Relaxed structures from a DFT study of interstitial F at the As core of the 90° Shockley partial in GaAs (F-43m)

They can include metastable forms and reference structures, such as a clean host or a free molecule. Learned potentials proposed many of the starting structures, and made any amorphous part.

The defect in the dipole's cell (As288FGa288, charge -3), relaxed in r2SCAN:
577
Lattice="19.6274 -19.6999 0.0151 21.968 19.6999 -0.0305 0 0 16.0337" pbc="T T T"
As 20.444 -16.829 0.037
Ga 22.727 -15.999 0.027
As 15.681 -13.538 0.025
As 22.628 -13.539 0.016
Ga 17.998 -12.717 0.023
As 17.968 -10.253 0.014
As 10.977 -10.236 0.021
Ga 20.286 -9.437 0.008
As 20.321 -6.977 0.006
Ga 22.638 -6.153 -0.003
Ga 29.513 -6.188 0.001
Ga 8.596 -6.112 0.022
Ga 15.7 -6.138 0.003
As 8.506 -3.656 0.024
Ga 3.821 -2.87 0.033
Ga 18.184 -2.866 -0.002
As 18.525 -0.422 -0.003
As 38.282 -0.428 0.007
As 35.446 2.827 0.028
As 21.143 2.872 -0.01
Ga 30.578 3.631 0.028
Ga 37.76 3.695 0.02
Ga 16.646 3.758 -0.005
As 30.598 6.12 0
As 16.714 6.192 -0.002
As 23.587 6.161 -0.008
Ga 19.009 6.999 -0.006
Ga 25.922 6.97 -0.005
Ga 32.936 6.975 -0.009
As 19.026 9.443 0
As 25.951 9.434 -0.003
Ga 14.433 10.222 0.013
Ga 21.326 10.264 -0.004
Ga 28.277 10.261 0.006
As 14.407 12.656 0.049
As 21.288 12.714 0.002
As 28.249 12.726 -0.003
Ga 16.698 13.47 -0.014
Ga 23.59 13.539 -0.002
As 23.49 15.99 0.001
Ga 18.861 16.805 0.003
As 3.494 -0.417 0.112
Ga 1.163 0.414 0.082
Ga 7.917 0.398 0.065
Ga 31.886 -2.995 0.167
Ga 13.889 0.623 0.27
As 32.47 -0.618 0.647
Ga 11.648 0.613 1.306
As 34.753 -0.667 1.686
Ga 12.178 -6.047 1.948
As 12.241 -3.564 1.856
As 28.821 -0.464 1.887
Ga 24.309 0.42 1.922
As 10.974 2.934 1.897
Ga 8.705 7.013 1.944
As 16.988 -16.848 2.039
Ga 19.278 -16.003 2.037
As 19.167 -13.543 2.025
As 26.048 -13.507 1.992
Ga 14.469 -12.746 2.026
Ga 21.469 -12.722 2.017
As 14.465 -10.259 2.015
As 21.437 -10.264 2.01
As 28.307 -10.258 1.983
Ga 30.618 -9.502 1.992
Ga 9.817 -9.383 2.033
Ga 16.798 -9.434 2.019
Ga 23.738 -9.434 2.005
As 30.606 -7.081 1.992
As 16.836 -6.964 2.021
As 23.767 -6.982 1.999
As 9.829 -6.891 2.022
Ga 19.172 -6.153 2.01
Ga 26.074 -6.169 1.989
As 5.035 -3.673 2.043
As 19.297 -3.692 2.013
As 26.166 -3.715 1.979
Ga 35.121 -3.069 2.021
Ga 21.633 -2.859 1.992
Ga 28.472 -2.907 1.979
Ga 14.682 -2.806 1.981
As 21.953 -0.411 1.98
Ga 17.499 0.415 2.03
As 4.245 2.868 2.016
As 17.719 2.873 2
As 24.639 2.868 1.977
Ga 34.122 3.601 2.014
Ga 20.024 3.702 2
Ga 27.023 3.654 1.983
Ga 6.495 3.752 1.969
Ga 13.216 3.824 1.967
As 27.094 6.131 1.992
As 34.094 6.103 1.986
As 13.275 6.242 1.996
As 20.131 6.158 2
Ga 29.444 6.943 2.024
Ga 15.579 6.994 2.003
Ga 22.444 6.985 2
As 15.584 9.426 2.014
As 22.476 9.443 2.004
As 29.464 9.434 2.009
Ga 17.874 10.253 2.007
Ga 24.793 10.267 2.003
As 17.831 12.695 2.013
As 24.766 12.727 2.006
Ga 20.117 13.531 2.005
Ga 27.083 13.567 2.009
As 20.009 15.976 2.01
Ga 22.287 16.814 2
As 21.972 19.266 2.013
Ga 32.891 -6.288 2.097
Ga 7.351 -2.792 2.075
As 15.211 -0.396 2.06
Ga 4.675 0.421 2.095
Ga 39.255 0.374 2.1
As 31.675 2.82 2.062
As 32.847 -3.865 2.202
As 7.056 -0.337 2.218
Ga 31.127 0.419 2.419
As 11.759 -0.359 3.635
F 33.153 0.924 3.732
Ga 11.192 -2.748 3.918
Ga 27.662 0.367 3.86
Ga 35.035 0.526 3.867
Ga 9.862 3.803 3.928
As 9.85 6.232 3.94
As 20.439 -16.838 4.039
Ga 22.724 -16.005 4.035
As 15.672 -13.553 4.026
As 22.615 -13.552 4.022
Ga 17.989 -12.726 4.024
Ga 24.904 -12.728 4.01
As 10.979 -10.255 4.03
As 17.967 -10.263 4.018
As 24.86 -10.282 4.006
Ga 27.156 -9.481 3.992
Ga 13.303 -9.388 4.012
Ga 20.284 -9.446 4.013
As 27.15 -7.052 3.994
As 20.321 -6.987 4.008
As 13.322 -6.896 3.988
Ga 29.461 -6.333 3.994
Ga 22.633 -6.157 4
Ga 15.678 -6.108 4.024
Ga 8.675 -6.001 4.035
As 29.44 -3.926 3.969
As 22.748 -3.702 3.991
As 15.775 -3.641 4.032
As 8.705 -3.493 4.041
Ga 3.785 -2.88 4.033
Ga 25.064 -2.878 3.975
Ga 18.157 -2.848 4.016
As 3.452 -0.425 4.036
As 25.342 -0.427 3.951
As 37.948 -0.429 3.97
Ga 1.121 0.4 4.031
Ga 14.056 0.4 4.047
Ga 20.865 0.42 4.02
As 28.156 2.807 4.006
As 14.289 2.874 3.956
As 21.158 2.871 3.999
As 35.415 2.932 3.993
As 7.58 2.996 3.997
Ga 16.584 3.69 3.999
Ga 23.496 3.696 3.989
Ga 37.765 3.677 3.997
As 16.684 6.145 4.007
As 23.603 6.16 3.997
Ga 32.94 6.948 4.011
Ga 12.14 7.022 3.997
Ga 18.984 6.972 4.004
Ga 25.938 6.979 3.997
As 12.131 9.444 4
As 19.01 9.423 4.01
As 25.976 9.451 4.002
Ga 14.441 10.206 4.026
Ga 21.311 10.256 4.007
Ga 28.306 10.298 4.009
As 21.27 12.708 4.011
As 28.311 12.784 4.005
Ga 16.684 13.51 4.026
Ga 23.572 13.532 4.006
As 23.459 15.983 4.007
Ga 18.872 16.886 4.003
As 36.253 -3.751 4.059
As 18.516 -0.404 4.075
Ga 30.581 3.61 4.099
As 30.594 6.103 4.055
As 14.421 12.627 4.062
Ga 31.65 -3.03 4.201
Ga 8.085 0.61 4.302
As 31.056 -0.642 4.673
Ga 10.32 0.605 5.335
As 28.802 -0.672 5.751
Ga 39.196 0.364 5.923
As 10.949 2.928 5.91
As 16.952 -16.855 6.039
Ga 19.252 -16.019 6.037
As 19.151 -13.556 6.031
As 26.043 -13.509 6.027
Ga 14.5 -12.714 6.03
Ga 21.456 -12.736 6.026
As 21.421 -10.278 6.02
As 28.305 -10.266 5.996
As 14.481 -10.239 6.013
Ga 23.721 -9.455 6.008
Ga 30.608 -9.482 6.018
Ga 9.82 -9.394 6.037
Ga 16.81 -9.429 6.021
As 30.593 -7.062 6.022
As 16.85 -6.966 6.013
As 23.738 -7.007 6.007
As 9.829 -6.9 6.036
Ga 19.183 -6.154 6.013
Ga 26.042 -6.218 6.001
Ga 12.175 -6.051 6.013
As 26.088 -3.777 5.991
As 5.006 -3.702 6.026
As 19.312 -3.698 6.006
As 12.23 -3.563 6.01
Ga 28.388 -3.069 5.962
Ga 21.65 -2.866 6.002
Ga 35.048 -2.907 6.031
Ga 7.309 -2.812 6.022
As 34.72 -0.468 6.046
As 21.985 -0.42 6.009
Ga 24.312 0.425 5.985
As 4.236 2.871 6.026
As 17.698 2.868 6.009
As 24.628 2.873 5.999
Ga 13.238 3.722 5.97
Ga 20.019 3.689 6
Ga 26.996 3.677 5.988
Ga 34.214 3.686 6.034
Ga 6.497 3.752 6.025
As 20.127 6.149 6.006
As 27.087 6.147 6.006
As 13.261 6.169 5.987
As 34.143 6.158 6.022
Ga 8.708 7 5.96
Ga 15.559 6.972 6.012
Ga 22.442 6.974 6.001
Ga 29.432 6.967 6.041
As 15.575 9.41 6.031
As 22.473 9.432 6.007
As 29.459 9.449 6.022
Ga 17.866 10.246 6.015
Ga 24.79 10.253 6.005
As 17.827 12.69 6.025
As 24.755 12.711 6.006
Ga 20.109 13.543 6.012
Ga 27.069 13.545 6.003
As 20.001 15.99 6.009
Ga 22.281 16.826 6.011
As 21.963 19.279 6.001
Ga 32.888 -6.275 6.067
As 32.839 -3.86 6.13
Ga 14.639 -2.778 6.059
As 6.761 -0.402 6.101
Ga 4.48 0.408 6.069
Ga 17.322 0.423 6.071
As 31.886 2.822 6.103
As 14.929 -0.327 6.199
Ga 32.393 0.401 6.372
As 10.208 -0.386 7.641
Ga 10.817 -2.773 7.918
As 25.495 -0.43 7.934
Ga 27.902 0.386 7.879
Ga 9.876 3.775 7.928
As 20.429 -16.835 8.043
Ga 22.714 -16.008 8.038
As 22.616 -13.55 8.03
As 15.673 -13.548 8.038
Ga 17.989 -12.724 8.037
Ga 24.896 -12.693 8.019
As 10.98 -10.253 8.047
As 17.963 -10.258 8.03
As 24.863 -10.254 8.015
Ga 27.165 -9.459 8
Ga 13.313 -9.42 8.022
Ga 20.281 -9.441 8.026
As 20.317 -6.981 8.023
As 27.168 -7.025 8.008
As 13.354 -6.943 7.995
Ga 22.634 -6.157 8.017
Ga 29.467 -6.245 8.023
Ga 8.597 -6.114 8.04
Ga 15.701 -6.14 8.02
As 29.484 -3.822 7.999
As 8.507 -3.658 8.041
As 15.83 -3.683 8.013
As 22.754 -3.697 8.013
As 36.192 -3.738 8.04
Ga 3.813 -2.867 8.042
Ga 18.189 -2.867 8.016
Ga 25.078 -2.87 8.003
As 18.534 -0.423 8.014
As 38.186 -0.425 8.009
Ga 1.119 0.405 8.049
Ga 20.858 0.418 7.996
As 28.197 2.836 7.968
As 35.426 2.81 8.024
As 7.634 2.879 8.005
As 21.147 2.869 8.007
As 14.364 3.005 8.006
Ga 23.485 3.698 8.003
Ga 37.732 3.681 8.017
Ga 16.645 3.759 8.013
As 30.604 6.099 8.04
As 9.844 6.208 7.961
As 16.713 6.193 8.017
As 23.59 6.156 8.009
Ga 12.141 6.991 7.988
Ga 19.008 7 8.01
Ga 25.925 6.965 8.012
Ga 32.942 6.951 8.032
As 12.135 9.418 7.996
As 19.024 9.445 8.017
As 25.953 9.43 8.014
Ga 14.43 10.229 8.032
Ga 21.323 10.269 8.01
Ga 28.278 10.258 8.027
As 21.282 12.72 8.012
As 28.249 12.724 8.016
Ga 16.668 13.524 8.019
Ga 23.584 13.543 8.011
As 23.482 15.995 8.008
Ga 18.826 16.821 8.01
Ga 31.75 -2.991 8.132
As 3.465 -0.417 8.108
Ga 35.828 0.333 8.084
Ga 7.918 0.398 8.08
Ga 30.612 3.603 8.069
As 14.395 12.661 8.067
Ga 13.889 0.624 8.287
As 32.236 -0.684 8.489
Ga 11.647 0.614 9.323
As 12.242 -3.567 9.872
Ga 24.331 0.414 9.947
As 10.974 2.936 9.914
As 16.973 -16.832 10.049
Ga 19.27 -16.002 10.047
As 19.166 -13.543 10.039
As 26.048 -13.507 10.007
Ga 14.467 -12.76 10.045
Ga 21.468 -12.724 10.033
As 14.465 -10.269 10.033
As 21.434 -10.267 10.027
As 28.309 -10.256 10
Ga 30.62 -9.492 10.012
Ga 16.797 -9.438 10.037
Ga 23.734 -9.439 10.024
As 30.612 -7.071 10.012
As 16.837 -6.967 10.039
As 23.76 -6.988 10.02
As 9.829 -6.895 10.039
Ga 19.173 -6.154 10.029
Ga 26.066 -6.178 10.011
Ga 12.178 -6.05 9.965
As 19.301 -3.693 10.033
As 26.155 -3.727 10.01
Ga 21.639 -2.86 10.016
Ga 28.462 -2.932 10.005
Ga 14.683 -2.807 9.996
As 28.751 -0.48 9.967
As 21.967 -0.412 10.001
Ga 17.5 0.414 10.043
Ga 39.293 0.406 10.013
As 4.241 2.869 10.027
As 17.719 2.872 10.016
As 24.644 2.864 9.997
Ga 34.18 3.526 10.049
Ga 27.029 3.649 10
Ga 20.024 3.7 10.013
Ga 6.493 3.752 9.983
Ga 13.216 3.827 9.984
As 27.096 6.127 10.01
As 34.105 6.051 10.025
As 13.274 6.245 10.014
As 20.132 6.156 10.013
Ga 29.447 6.935 10.049
Ga 8.706 7.015 9.962
Ga 15.577 6.999 10.021
Ga 22.443 6.986 10.013
As 15.581 9.432 10.032
As 22.476 9.443 10.016
As 29.465 9.428 10.03
Ga 17.87 10.261 10.019
Ga 24.792 10.269 10.016
As 17.827 12.705 10.019
As 24.765 12.73 10.017
Ga 20.115 13.535 10.015
Ga 27.08 13.571 10.022
As 20.004 15.981 10.008
Ga 22.284 16.813 10.008
As 21.989 19.27 10.015
Ga 9.819 -9.389 10.052
Ga 32.89 -6.23 10.103
As 5.031 -3.669 10.053
Ga 7.349 -2.79 10.088
Ga 35.098 -2.835 10.052
As 15.211 -0.397 10.075
As 34.658 -0.444 10.067
Ga 4.662 0.421 10.093
As 31.725 2.731 10.108
As 32.861 -3.811 10.152
As 7.046 -0.336 10.226
Ga 31.067 0.318 10.318
As 11.758 -0.359 11.65
Ga 11.191 -2.747 11.932
Ga 27.649 0.381 11.937
Ga 35.958 0.382 11.908
Ga 9.861 3.806 11.944
Ga 22.727 -16.001 12.049
As 15.688 -13.54 12.046
As 22.619 -13.548 12.038
Ga 18.002 -12.719 12.042
Ga 24.909 -12.722 12.026
As 10.981 -10.264 12.047
As 17.973 -10.258 12.036
As 24.867 -10.276 12.024
Ga 27.163 -9.471 12.009
Ga 13.303 -9.392 12.027
Ga 20.288 -9.441 12.032
As 20.324 -6.984 12.028
As 27.162 -7.04 12.014
As 13.322 -6.899 12.004
Ga 29.472 -6.31 12.011
Ga 22.637 -6.154 12.023
Ga 15.677 -6.11 12.04
Ga 8.673 -5.997 12.048
As 29.476 -3.901 11.995
As 22.754 -3.701 12.018
As 36.241 -3.738 12.03
As 15.774 -3.642 12.048
Ga 3.787 -2.878 12.046
Ga 25.072 -2.88 12.012
Ga 18.155 -2.848 12.032
As 3.464 -0.422 12.047
As 25.339 -0.429 11.995
Ga 1.144 0.414 12.032
Ga 20.863 0.42 12.032
As 28.159 2.813 12.028
As 14.289 2.874 11.971
As 21.155 2.871 12.013
As 7.579 2.999 12.013
Ga 16.584 3.69 12.014
Ga 23.493 3.697 12.002
Ga 37.756 3.696 12.024
As 16.684 6.145 12.021
As 9.851 6.237 11.957
As 23.6 6.161 12.01
Ga 32.947 6.934 12.025
Ga 12.142 7.028 12.016
Ga 18.985 6.969 12.016
Ga 25.934 6.982 12.008
As 19.013 9.42 12.016
As 12.135 9.452 12.018
As 25.973 9.454 12.014
Ga 14.441 10.227 12.041
Ga 21.312 10.255 12.02
Ga 28.303 10.304 12.021
As 21.274 12.707 12.02
As 28.308 12.789 12.019
Ga 16.691 13.523 12.03
Ga 23.574 13.532 12.019
As 23.462 15.985 12.016
Ga 18.876 16.818 12.027
As 20.438 -16.829 12.052
As 8.703 -3.49 12.054
As 18.514 -0.405 12.089
As 38.287 -0.428 12.062
Ga 14.056 0.399 12.062
As 35.456 2.832 12.052
Ga 30.602 3.571 12.106
As 30.604 6.077 12.073
As 14.422 12.654 12.066
Ga 31.709 -3.029 12.169
Ga 8.079 0.611 12.313
As 31.241 -0.631 12.654
Ga 10.316 0.604 13.347
As 28.91 -0.598 13.778
As 34.889 -0.448 13.929
As 10.947 2.927 13.925
As 26.048 -13.503 14.045
Ga 14.509 -12.71 14.046
Ga 21.471 -12.724 14.045
As 21.434 -10.266 14.038
As 28.314 -10.254 14.013
As 14.484 -10.236 14.03
Ga 30.616 -9.466 14.037
Ga 9.817 -9.387 14.045
Ga 16.813 -9.427 14.038
Ga 23.735 -9.439 14.026
As 16.85 -6.965 14.03
As 23.759 -6.99 14.026
As 30.613 -7.039 14.037
As 9.827 -6.895 14.048
Ga 19.182 -6.153 14.031
Ga 26.067 -6.19 14.019
Ga 12.174 -6.05 14.027
As 5.005 -3.699 14.042
As 19.308 -3.698 14.024
As 26.145 -3.747 14.018
As 12.228 -3.562 14.025
Ga 28.45 -2.989 13.978
Ga 21.644 -2.866 14.021
Ga 35.108 -2.912 14.03
Ga 7.309 -2.81 14.038
As 21.968 -0.418 14.028
Ga 24.286 0.432 14.007
Ga 39.384 0.423 14.045
As 4.236 2.876 14.043
As 17.697 2.868 14.023
As 24.62 2.878 14.013
Ga 13.237 3.72 13.985
Ga 20.017 3.69 14.015
Ga 26.984 3.691 13.998
Ga 6.499 3.756 14.042
As 13.262 6.168 14.003
As 20.126 6.15 14.02
As 27.081 6.157 14.019
As 34.155 6.153 14.036
Ga 8.712 7.008 13.978
Ga 15.559 6.973 14.026
Ga 22.441 6.975 14.015
Ga 29.428 6.973 14.039
As 15.576 9.414 14.041
As 22.472 9.433 14.021
As 29.457 9.454 14.029
Ga 17.873 10.234 14.022
Ga 24.789 10.254 14.02
As 17.844 12.674 14.018
As 24.755 12.713 14.021
Ga 20.126 13.528 14.031
Ga 27.068 13.547 14.018
As 20.025 15.978 14.032
Ga 22.306 16.819 14.033
As 22.079 19.283 14.048
As 16.977 -16.827 14.069
Ga 19.277 -16 14.063
As 19.168 -13.54 14.051
Ga 32.911 -6.255 14.086
As 32.883 -3.828 14.138
Ga 14.637 -2.778 14.074
As 6.761 -0.4 14.118
Ga 4.48 0.412 14.089
Ga 17.32 0.423 14.085
As 31.926 2.81 14.132
Ga 34.262 3.681 14.054
As 14.928 -0.328 14.214
Ga 32.626 0.415 14.376
As 10.207 -0.385 15.656
Ga 10.816 -2.772 15.934
As 25.473 -0.42 15.947
Ga 27.877 0.396 15.879
Ga 35.982 0.389 15.903
Ga 9.876 3.774 15.944
Ga 24.907 -12.678 16.037
As 24.881 -10.234 16.032
Ga 13.313 -9.414 16.037
Ga 27.186 -9.431 16.017
As 27.206 -6.986 16.023
As 13.353 -6.939 16.011
As 36.241 -3.798 16.021
As 15.826 -3.681 16.029
As 22.758 -3.695 16.027
As 29.57 -3.738 16.02
Ga 25.079 -2.86 16.011
Ga 20.845 0.423 16.013
As 28.177 2.847 15.974
As 7.634 2.88 16.022
As 14.364 3.004 16.022
Ga 23.48 3.704 16.018
As 9.845 6.207 15.977
Ga 12.142 6.988 16.004
As 12.137 9.416 16.01
